DFT results

Si2GeN4(0 1 0) (No. 11), d_slab = 4.5 Å
functional: PBE
calculated smallest direct gap: 0.675 eV

VNbTa2O10 (No. 6), N_O (site 9 of 10), doped with 10% nitrogen
functional: PBE
remark: doubtful: the moment doesn't fit the electron count, so bands are partly filled on this k-mesh
net spin moment of the cell: 0.696 μB
largest spin moment on one atom: 0.594 μB